Simulation summary

When a ZrPd2Be3(11-21) slab (space group P6/mmm) is calculated with r2SCAN+rVV10, the WF is 4.3 eV. We ran r2SCAN+rVV10 on a La3BiTe2(01-14) slab (space group P-3m1) and found that its WF is 3.1 eV. We ran PBEsol on a TaW2B(061) slab (space group Cmcm) and found that its WF is 5.0 eV. We ran r2SCAN on the (110) surface of MgAg2Sn (space group Fm-3m) and found that its WF is 4.2 eV. When a Sc2TcCo(210) slab (space group Fm-3m) is calculated with r2SCAN+rVV10, the WF is 3.4 eV. We ran r2SCAN on a LiSc7B8O4(0001) slab (space group P-3m1) and found that its WF is 2.4 eV. We ran r2SCAN on a LaPtGe2(010) slab (space group Immm) and found that its WF is 2.3 eV. We ran r2SCAN on a Ta2NbRe2(112) slab (space group I4/mmm) and found that its WF is 4.3 eV.